We ran dielectric-dependent r2SCAN hybrid on r2SCAN geometries on substitutional Mg on the Si site at the C core of the basal 30° Shockley partial dislocation in hexagonal silicon carbide (P6₃mc, no. 186) (4H polytype, Burgers vector 1/3⟨1-100⟩, line along ⟨11-20⟩, glide plane (0001), core structure: glide set, with its core atoms paired along the line, one defect per 12.3 Å of line) (remark: the same calculation in r2SCAN missed its lab check in Si) and found that its Eb to the dislocation (Eb > 0 attractive), EF at midgap, q_core = -1, q_bulk = -2 is 1.01 eV.